DFT results

HSEsol run on AlAs (aluminium arsenide) finished: theoretical largest eigenvalue gap in the neighborhood of the Fermi level = 2.084 eV, theoretical HOMO-LUMO energy gap ΔEHL = 2.084 eV [measured: band gap = 2.15 eV (zincblende, 298 K)]
hybrid DFT (HSE06) run on ZrO₂ (zirconium(IV) oxide) [P4₂/nmc], (101) face, 5.9 Å film finished: ionisation energy = 7.59 eV
DFT (PBEsol) run on PtPd₂NiGe₄ [Pm] finished: enthalpy of formation = -0.47 eV atom⁻¹
DFT-LDA run on Fe3Ni2Au3 [P2/m] finished: magnetization M = 1.10 μB/atom
DFT (PBEsol) run on InS, P substituting for S in a sheet, 5.56% P finished: ionisation energy = 6.05 eV
LDA+U run on ordered Mg₀.₅Zn₀.₅VF₅ [C2] finished: magnetization M = 0.29 μB/atom
rev-vdW-DF2 run on TaNb₂MoAl₁₂ [Pmmm] finished: mean density of states in a window of roughly ±0.4 eV centred on EF = 0.257 states/eV per atom
MACE-MPA-0 (machine-learned potential) run on Co₂Cu [P3̄m1] finished: cell volume per atom = 11.3 Å³/atom
DFT (PBEsol) run on CoCuSi₂ [Pmc2₁] finished: mean density of states in a window of roughly ±0.4 eV centred on EF = 0.313 states/eV per atom
DFT-LDA run on In2GaAl2As5 [R3m], (11-20) surface, 8.3 Å film (remark: doubtful: it includes the strain energy of another functional's geometry) finished: surface formation energy = 0.71 J m-2
DFT (r2SCAN) run on wurtzite Si₀.₅Ge₀.₅ [P6₃mc], (101̄0) face, 10.1 Å film, hydrogen-capped finished: z_max − z_min of the non-H nuclei in the slab = 7.818 Å, shortest distance between non-H atoms = 2.386 Å
DFT (r2SCAN) run on Ti₈C₅ [R3̄m], B_C (site 2 of 3), 1 in 10 finished: substitution energy = 1.33 eV
DFT (PBEsol) run on TiVCr2O4Cl4, sheet finished: average nearest-neighbor distance ⟨dNN⟩ = 2.091 Å, thickness excluding van der Waals radii = 5.154 Å, lattice parameter a = 6.383 Å, unit cell dimension b = 7.683 Å, mean bond length at the V site for 4-fold coordination = 2.038 Å, mean bond length at the Ti site for 4-fold coordination = 1.990 Å
GFN1-xTB (tight binding) run on ordered W₀.₅Mo₀.₅S₀.₇₅Se₁.₂₅ [P3m1], V_S× (site 3 of 3), 36-atom cell finished: theoretical HOMO-LUMO energy gap ΔEHL = 0.054 eV
DFT (PBE) run on Hf₂VC₃ [P2/m], Sc_Hf (site 2 of 3), 25% Sc finished: mean density of states in a window of roughly ±0.4 eV centred on EF = 0.296 states/eV per atom
DFT (PBE) run on alpha-Ga2O3 [R-3c], (0001) surface, 4.5 Å film finished: E_vac − E_CBM = 3.81 eV [measured: Ga2O3 (C2/m): electron affinity = 4 eV]
DFT (r2SCAN) run on CsNC [Amm2], Cᵢ×, 36-atom cell, from the pure elements (remark: doubtful: it includes the strain energy of another functional's geometry) finished: E_form = 0.79 eV
PBE+D3(BJ) run on ordered In₀.₅Ga₀.₅P [Pmn2₁] finished: cell volume per atom = 22.7 Å³/atom
RPBE run on beta1-NiZn [P4/mmm], (110) surface, 7.5 Å film finished: workfunction = 4.33 eV
DFT (PBEsol) run on LaYCu₂Sb₄ [P4mm], Bᵢ×, 32-atom cell, from the pure elements finished: E_form = 2.45 eV
DFT (PBEsol) run on Na₃AgS₂ [Ibam], S_Ag×, 24-atom cell, from the pure elements finished: E_form = 1.16 eV
DFT (PBEsol) run on D023 zirconium trialuminide [I4/mmm], Zn_Al (site 2 of 3), 16.7% Zn finished: mean density of states in a window of roughly ±0.4 eV centred on EF = 0.309 states/eV per atom
DFT (PBEsol) run on ordered Sn₀.₆₂₅Ge₀.₃₇₅ [P4̄3m], P_Ge, 1 in 12 finished: mean density of states in a window of roughly ±0.4 eV centred on EF = 0.140 states/eV per atom
DFT (PBE) run on Ti₂BC, slab cut parallel to the (100) plane, about 9 Å thick (on the ordered crystal's own axes) finished: mean density of states in a window of roughly ±0.2 eV centred on EF = 0.368 states/eV per atom
PBE0@PBE run on NaC (disodium acetylide) [I4₁/acd], (110) face, 4.7 Å film finished: ionisation energy = 5.97 eV
DFT-LDA run on TiAl₂ [Cmcm], (001) face, 9.4 Å film finished: mean density of states in a window of roughly ±0.2 eV centred on EF = 0.821 states/eV per atom
rVV10 run on TiFeI₆ [R3], atomically thin sheet, 2 layers (remark: doubtful) finished: magnetization M = 0.50 μB/atom
PET-OMat-S (machine-learned potential) run on delta1-molybdenum mononitride, (112̄0) face, 5.7 Å film finished: surface formation energy = 1.65 J m-2
DFT (PBEsol) run on wolframite-type indium orthotantalate, (010) face, 11.6 Å film finished: ionisation energy = 7.04 eV
PET-OMAD-S (machine-learned potential) run on ilmenite NaSbO3 [R-3], (11-20) surface, 5.3 Å film finished: surface formation energy = 0.93 J m-2
DFT (PBE) run on CSi₄ [C2/m], (010) face, 3.5 Å film finished: mean density of states in a window of roughly ±0.2 eV centred on EF = 0.220 states/eV per atom
DFT (PBE) run on rock salt lithium chloride [Fm3̄m], Zn_Li, 1 in 27 finished: net spin magnetisation per cell = 1 Bohr magnetons, max. atomic spin moment ms = 0.863 Bohr magnetons